{"compound": "MnSe2O5", "space_group": "C2/c", "method": "r2SCAN+U", "formation energy [eV per atom]": -1.2}
{"compound": "MnAlCrO4", "space_group": "Imma", "system": "(110) surface, ending in half a plane of Mn over 2 O, from the bulk band edges", "method": "HSE06", "ionization energy [eV]": 5.4}
{"compound": "Au2 F8 Pd1", "space_group": "#12", "method": "HSE06", "calculated layer band gap [eV]": 1.81}
{"compound": "ordered Sr0.5Ca1.5Sn (011) surface", "space_group": "#26", "system": "Ca-terminated, with Sn and Ca beneath", "method": "r²SCAN", "work function [eV]": 2.9}
{"compound": "I1 La1 O9 V2", "space_group": "#57", "system": "La_V defect, crystallographic site 4c, frac. coords. [0.47, 0.25, 0]", "method": "r2SCAN with HSE06 band edges", "emission width at 300 K (electron capture at charge -1) [eV]": 0.48}
{"compound": "barium dysprosium niobate (Ba2DyNbO6)", "space_group": "#225", "system": "V_O defect", "method": "r2SCAN with HSE06 band edges", "remark": "further charges may be stable; The perfect crystal gains by a distortion that a defect or a carrier set off in another calculation, so it is probably unstable at 0 K, and these numbers are for the undistorted form; 4f levels left out", "transition level above valence band (+2/+1) [eV]": 3.47, "transition level below conduction band (+2/+1) [eV]": 1.02, "transition level above valence band (+1/0) [eV]": 4.18, "transition level below conduction band (+1/0) [eV]": 0.31}
{"compound": "ScAs0.267Sb0.733", "space_group": "#225", "system": "random alloy", "method": "r2SCAN+rVV10", "formation energy [eV per atom]": -1.2}
{"compound": "α-quartz silica", "system": "(Cu_i + Hf_Si) complex", "method": "HSE06", "remark": "the host may rearrange around Hf_Si–Cu_i(-1); the host may rearrange around Cu_i(-1)", "binding energy (positive if they attract) (Fermi level at the conduction band's bottom) [eV]": 1.00}
{"compound": "In1 Si1 Te3", "space_group": "#12", "system": "Br_Te defect, 8j, frac. coords. 0.24 0.17 0.74", "method": "r2SCAN+rVV10 with HSE06 band edges", "remark": "further charges may be stable", "transition level above valence band (+1/0) [eV]": 1.07, "transition level below conduction band (+1/0) [eV]": 0.03}
{"compound": "TeSe5", "space_group": "C2", "system": "Te vacancy", "method": "r2SCAN+rVV10 with HSE06 band edges", "remark": "further charges may be stable; From another starting structure this defect rearranged the whole cell, so a lower form exists, its energies are upper limits, and its levels may be wrong", "zero phonon line (electron capture at charge -1) [eV]": 0.71, "relaxation energy (electron capture at charge -1) [eV]": 0.20, "mean phonon energy (electron capture at charge -1) [meV]": 10, "lower bound on the Huang Rhys factor (electron capture at charge -1)": 20.5, "classical barrier to nonradiative capture (electron capture at charge -1) [eV]": 0.33, "emission peak if radiative (electron capture at charge -1) [eV]": 0.51}
{"compound": "monoclinic hafnium oxide", "space_group": "#14", "system": "(Zr_Hf + Si_Hf) complex", "method": "r²SCAN", "remark": "some electrons of Si_Hf–Zr_Hf(-2) may be the host's own; some electrons of Si_Hf(-2) may be the host's own", "binding energy (positive if they attract) (Si_Hf(-2) + Zr_Hf(0) → Si_Hf–Zr_Hf(-2)) [eV]": 0.04}
{"compound": "Ag1 Al1 S4 Zn2 (110) surface", "space_group": "#121", "system": "S-terminated, with 2 Zn beneath, from the bulk band edges", "method": "HSE06", "ionization energy [eV]": 6.9}
{"compound": "InSbS2", "space_group": "R-3m", "method": "r2SCAN+rVV10", "volume [Å³ per atom]": 25}
{"compound": "Ge1 Sc2 Te4", "space_group": "#12", "system": "As_Ge defect, growth conditions most conducive to defect formation", "method": "r2SCAN+rVV10 with HSE06 band edges", "remark": "further charges may be stable", "formation energy with Fermi level at valence band top (charge +1) [eV]": 0.22, "formation energy with Fermi level at valence band top (charge 0) [eV]": 0.88, "formation energy with Fermi level at valence band top (charge -1) [eV]": 1.37}
{"compound": "Ga1 Mg1 O4 Sc1", "space_group": "#74", "system": "Zn_Ga defect", "method": "r2SCAN with HSE06 band edges", "remark": "further charges may be stable", "zero phonon line (electron capture at charge 0) [eV]": 4.03, "relaxation energy (electron capture at charge 0) [eV]": 0.99, "mean phonon energy (electron capture at charge 0) [meV]": 62, "lower bound on the Huang Rhys factor (electron capture at charge 0)": 15.9, "classical barrier to nonradiative capture (electron capture at charge 0) [eV]": 2.35, "emission peak if radiative (electron capture at charge 0) [eV]": 3.05}
{"compound": "Ni3Pt4", "space_group": "R3", "system": "(11-20) surface, ending in Ni over Pt, Ni and Pt and, on the other side, ending in Ni over Pt and Pt", "method": "r²SCAN", "mean surface energy [J/m²]": 1.93, "mean tensile surface stress averaged over directions [N/m]": 1.4}